DFT results

According to r²SCAN+rVV10, magnesium- and vanadium-codoped wurtzite AlN, with 33.3% and 16.7% of cation sites occupied, respectively (zero pressure, one Al24Mg16V8N48 SQS, single-domain state) (remark: this method missed its lab check; functionals disagree widely) has a piezoelectric strain coefficient d33 of 17.3 pm/V and a d33,f with in-plane substrate clamping, along c of 10.81 pm/V.
At the r²SCAN+rVV10 level, the reaction AsH3(g) → AsH2* + H* (dissociative adsorption; AsH2 goes to the Si atom and H to the Ge atom) at the two atoms of one dimer (bare Si and bare Ge) on clean Si0.75Ge0.25(001)-2×1, strained to the lattice of Si (−1.0%) (2.36 nm² cell) (remark: one random arrangement of the alloy) shows a ZPE contribution to the surface reaction barrier E_a, referenced to the adsorbed reactant of -0.09 eV, a ZPE(TS) − ZPE(separated reactants) of -0.02 eV, a zero-point energy correction to the adsorption energy before reaction of 0.07 eV and a change in the product's energy relative to the separated reactants on including ZPE of 0.06 eV.
According to rev-vdW-DF2, the loss of one H atom from adsorbed CH3CH to the Rh(111) surface, leaving CH2CH* and H* (remark: this method missed its lab check) has a transition-state energy relative to the adsorbed reactant of 0.53 eV.
At the optB88-vdW//rev-vdW-DF2 level, the reaction Ru(chd)(CO)3* → Ru(chd)(CO)2* + CO* on Ru(0001) precovered with 10.1 H per nm² (1.59 nm² cell, chd: 1,3-cyclohexadiene) (remark: the same calculation in rev-vdW-DF2 missed its lab check on clean surfaces' barriers; the search may have missed a lower arrangement of the layer; no saddle was found on the path; the top lies below the separated reactants or products) shows a forward barrier on the proposed reaction coordinate, measured from the adsorbed reactant of -0.05 eV, a highest energy on the proposed pathway, relative to the vapor-phase reactant of -2.91 eV and an E_top − E_top(clean surface) for the proposed reaction path, both vs. gas phase of 0.43 eV.
At the rev-vdW-DF2//r²SCAN+rVV10 level, HfI4 adsorbed on a full inhibitor layer of ethanol (bound by EtOH → C2H5O* + ½ H2; 4.7 per nm²), less one molecule per cell, on bare Cu(111) slab (surface cell area 1.48 nm²) (remark: not checked against measurements; the inhibitors move aside, over an unknown barrier) shows an adsorption energy for molecular (undissociated) adsorption, negative if favorable of -3.12 eV.
According to r²SCAN+rVV10, BuPO3H2 adsorbed on amorphous SiO2 with 4.1 OH per nm² (adsorbed without dissociation, 0.69/nm²) (remark: this method missed its lab check; one small patch, and a learned potential made the glass; the surface is metastable, as it has a lower form) has an adsorption energy, negative when adsorption is favourable of -1.60 eV.
According to LAK on r²SCAN geometries, an O atom (bonded to 2 In and 2 Ga; 2.61 Å from the defect) at interstitial H (charge -1; as a hydroxyl; nearest metals Zn at 2.3 Å, Ga at 2.5 Å, In at 2.7 Å, In at 2.7 Å and In at 2.7 Å) in amorphous In-Ga-Zn-O (In:Ga:Zn = 3:2:1) (remark: such values missed their lab check; a learned potential made the glass; it may ionize in a larger cell; metals trap two of the electrons, and in HSE06 such forms are almost never as stable as charge +1; includes a lasting rearrangement of the glass) has a ¹⁷O quadrupole coupling C_Q (eQV_zz/h) of 3.44 MHz.
At the ωB97M-V/C-PCM//B3LYP-D4 level, the aqueous cleavage of the Al-As bond of AlCl2(H2O)-AsH2 (a cluster model of AlAs) by acid hydrolysis with H3O⁺ (3 further explicit waters, etchant at 1 mol/L, hydrolysis) (remark: this method missed its lab check; in ωB97M-V/SMD it lies below a neighboring minimum, so is no barrier from that side; includes the metal's uptake of water; the metal may hold too few waters) shows a ΔG(isolated reactants → transition state 2) for cleavage of the Al–As bond at 25 °C of -65.3 kJ mol⁻¹.
At the PBEsol level, wurtzite Al0.67Sc0.33N with B on 8.33% of the cation sites ((0001) film at -3% biaxial strain, one quasi-random Al28Sc16B4N48 cell) (remark: the same calculation in r2SCAN+rVV10 missed its lab check) shows an electromechanical coupling factor kt² of 7.3 %.
According to r2SCAN, an O atom (bonded to 1 In and 3 Ga; 2.99 Å from the defect) at an O vacancy holding one H (charge +1; as H on metal; the missing O was bonded to 3 Ga; nearest metals Ga at 1.8 Å, Ga at 1.8 Å, Ga at 2.2 Å, Ga at 3.5 Å and Ga at 3.9 Å) in amorphous In-Ga-O with In:Ga = 1:5 (remark: not checked against measurements; a learned potential made the glass; without the cell's charged background, about 0.2 eV higher per unit of positive charge; with the core hole its sign may differ) has an O 1s XPS binding energy shift (initial-state approximation) referenced to the mean of all O sites in the defect-free film of -0.23 eV and an initial-state oxygen 1s core-electron binding energy minus that of the same atom without the defect of 0.11 eV.
According to scalar-relativistic r²SCAN, an isolated neutral Na–Nb atom pair (spin treatment: unrestricted, state: lowest found) has an excess of α over β electrons at an interatomic distance of 0.2 Å of 2, an excess of α over β electrons at an interatomic distance of 0.25 Å of 2, an excess of α over β electrons at an interatomic distance of 0.3 Å of 2, an excess of α over β electrons at an interatomic distance of 0.35 Å of 2, an excess of α over β electrons at an interatomic distance of 0.4 Å of 2 and an excess of α over β electrons at an interatomic distance of 0.45 Å of 2.
At the r²SCAN+rVV10 level, w-AlN:(Mg,O) with Mg substituting 8.33% of cations and O substituting 8.33% of anions (fully relaxed Al44Mg4N44O4 supercell, one special quasi-random structure) shows a c-axis longitudinal acoustic velocity with piezoelectric stiffening of 10.81 km/s.
According to PBEsol, Al self-diffusion along the Σ11 (332)[1-10] symmetric tilt grain boundary in fcc Al (remark: the same calculation in r2SCAN missed its lab check) has a [1-10] diffusion activation energy, migration plus any defect formation of 0.81 eV and a [11-3] diffusion activation energy, migration plus any defect formation of 1.11 eV.
According to B2GP-PLYP-D3(BJ)//ωB97X-D3(BJ), the gas-phase ion-pair formation e⁻ + Hf(SH) → Hf⁺ + SH⁻ + e⁻ (remark: not checked against measurements; spin-contaminated; an atom's spin-orbit lowering may be too small; the neutral has a lower form) has a thermochemical threshold E_th(0 K) of 8.11 eV.
At the harmonic transition-state theory on optB88-vdW//rev-vdW-DF2 level, scission of surface-bound Mo(C6H6)(CO)3 into surface-bound Mo(C6H6)(CO)2 and CO on Mo(110) (remark: the same calculation in rev-vdW-DF2 missed its lab check on barriers; it probably has a faster way to split) shows a log10 of the rate constant of the forward reaction in s⁻¹ at 200 °C of 8.3, a log10 of the rate constant of the forward reaction in s⁻¹ at 300 °C of 9.1, a log10 of the rate constant of the forward reaction in s⁻¹ at 400 °C of 9.8, a log10 k_b (s⁻¹ per site, unit coverages) at 300 °C of 5.4 and a log10 of the reactive sticking probability at 300 °C of 0.0.
According to ωB97X-D3(BJ), gaseous GaBr3(thf)⁻ (doublet, in loosely held pieces, anion of: tribromo(tetrahydrofuran)gallium) has a zero-point energy E_ZP of 3.294 eV.
At the r²SCAN + Landauer transport level, O segregated to the Σ75 (3 -4 0)/(2 -11 10) asymmetric grain boundary (52.2°) in fcc Ir (lowest arrangement found, 5.41 solute atoms per nm²) (remark: this method missed its lab check on pure metals' clean boundaries; the solute changed the boundary's structure; a lower structure may exist) shows a ΔRA relative to the clean boundary of 0.129 fΩ m², a specific resistance of 0.716 fΩ m², a mean reflection coefficient for electrons arriving from the (3 -4 0) grain of 59.5 %, a mean reflection coefficient for electrons arriving from the (2 -11 10) grain of 58.9 % and an area-normalised Landauer conductance, G/A of 0.8267 ×10¹⁵ S/m².
According to DLPNO-CCSD(T)/CBS//B3LYP-D4 plus ωB97M-V/SMD solvation, Si–O hydrolysis by H2O(l) in borosilicate glass modeled as the SiF3–OB(OH)2 cluster (model with 3 extra explicit waters, reacting associatively in pure water) (remark: this method missed its lab check) has a ΔG‡(25 °C, largest rise from reactants or any earlier minimum) of 34.8 kJ mol⁻¹ and a base-10 logarithm of the per-bond Eyring rate (s⁻¹) in neat water at 25 °C of 6.7.
According to LAK on r²SCAN geometries, an O atom (bonded to 1 In and 2 Zn; 1.66 Å from the defect) at an O vacancy (charge +2; the missing O was bonded to 1 In, 1 Ga and 1 Zn; nearest metals In at 1.7 Å, Zn at 2.1 Å, Zn at 3.0 Å, Ga at 3.1 Å and Ga at 3.4 Å) in amorphous InGaZnO4 (remark: such values missed their lab check; a learned potential made the glass; includes a lasting rearrangement of the glass) has a ¹⁷O quadrupole coupling C_Q (eQV_zz/h) of -5.41 MHz.
At the r²SCAN-D4//ωB97X-D3(BJ) level, the gas-phase dissociative ionization e⁻ + AlH2(NEtMe2) → AlH2⁺ + NEtMe2 + 2 e⁻ (remark: not checked against measurements) shows a thermochemical threshold E_th(0 K) of 8.51 eV.
At the r2SCAN level, AlN with the flat-layer hexagonal structure, held unbuckled (in-plane cell vectors of the wurtzite phase's (0001) plane scaled by -1% biaxial strain) (remark: not checked against measurements) shows a relative energy with respect to the wurtzite film of 522.8 meV per formula unit.
At the harmonic transition-state theory on rev-vdW-DF2 level, the cleavage of adsorbed Ti(CH3)Cl into adsorbed Ti(CH3) and one Cl adatom on the Si-terminated (021) face of TiSi2 in the C49 structure (lattice constants ordered a < c < b) (remark: this method missed its lab check on barriers) shows a log10 of the rate constant of the forward reaction in s⁻¹ at 200 °C of 4.4, a log10 of the rate constant of the forward reaction in s⁻¹ at 300 °C of 5.9, a log10 of the rate constant of the forward reaction in s⁻¹ at 400 °C of 7.0 and a log10 k_b (s⁻¹ per site, unit coverages) at 300 °C of 8.7.
At the r2SCAN level, an O atom (bonded to 4 In; 3.36 Å from the defect) at interstitial H (charge -1; as a hydroxyl; nearest metals In at 2.2 Å, In at 2.4 Å, In at 2.5 Å, In at 3.0 Å and In at 3.4 Å) in amorphous In2O3 (remark: such values missed their lab check; a learned potential made the glass; it may ionize in a larger cell; metals trap two of the electrons, and in HSE06 such forms are almost never as stable as charge +1) shows a ¹⁷O quadrupole coupling C_Q (eQV_zz/h) of -2.39 MHz and an electric field gradient asymmetry parameter of 0.17.
At the PBEsol level, a-Ru65B35 (melt-and-quench method) (remark: a learned potential made the glass) shows a typical B–B nearest-neighbor distance of 1.92 angstrom, a typical d(B–nearest Ru) of 2.11 angstrom and a typical Ru–Ru nearest-neighbor distance of 2.59 angstrom.